Calculated properties

DFT (PBEsol) predicts that a (110)-oriented surface of AuInPdPt in Pmm2, #25 (9.5 Å thick film) has a density of states N(E) averaged over approximately E_F ± 0.2 eV of 0.392 states/eV per atom.
DFT (PBE) gives the (001) surface of Ti2Sb in I4/mmm (14.8 Å film) a density of states N(E) averaged over approximately E_F ± 0.2 eV of 0.951 states/eV per atom.
r2SCAN meta-GGA gives WC-type molybdenum monocarbide a density of states N(E) averaged over approximately E_F ± 0.2 eV of 0.195 states/eV per atom and a mean Fermi velocity ⟨v_F⟩ of 5.791 10⁵ m/s.
revPBE predicts that a (100) film of tungsten phosphide (about 11 Å thick, with carbon in place of the outermost phosphorus) has a density of states N(E) averaged over approximately E_F ± 0.2 eV of 0.370 states/eV per atom.
DFT (PBEsol) gives Zr3CN2 in I4/mmm a density of states N(E) averaged over approximately E_F ± 0.2 eV of 0.260 states/eV per atom.
DFT (PBE) gives the (110) surface of ZrOs in Pm-3m (11.6 Å film) a density of states N(E) averaged over approximately E_F ± 0.2 eV of 0.692 states/eV per atom.
DFT (PBE) predicts that CoFe2Ni in P4/mmm, #123 has a density of states N(E) averaged over approximately E_F ± 0.2 eV of 1.219 states/eV per atom, a spin polarization near E_F of -75.48 % and a largest single-site spin moment (m_max) of 2.758 μB.
DFT (PBEsol) predicts that PtSeTe in P-3m1, #164 has a density of states N(E) averaged over approximately E_F ± 0.2 eV of 0.395 states/eV per atom.